## intermetallic ZnNbPt2 (P4/mmm)
r2SCAN results
formation energy per atom: -0.71 eV atom⁻¹